compound & method & Hf spin moment [μB] \\
\hline
cubic Laves phase HfZn$_2$ & revPBE & 0.48 \\